{"compound": "HfF4 + HBr → HfBrF3 + HF (gas-phase protonolysis)", "method": "CCSD(T)//ωB97X-D3(BJ)", "remark": "the same calculation in ωB97M-V missed its lab check on activation energies; the saddle lies below the separated products; its basis overbinds saddles with such heavy atoms, so the barrier is probably too low", "298 K activation enthalpy for the singlet channel measured from the separated-reactant asymptote [kJ/mol]": 11.7}
{"compound": "Ru(OH)2Cl2 + H2O → Ru(OH)3Cl + HCl (gas-phase protonolysis)", "method": "r²SCAN-D4//ωB97X-D3(BJ)", "remark": "the same calculation in ωB97M-V missed its lab check on activation energies; the saddle lies below the separated products", "298 K activation enthalpy for the singlet channel measured from the separated-reactant asymptote [kJ/mol]": -23.0}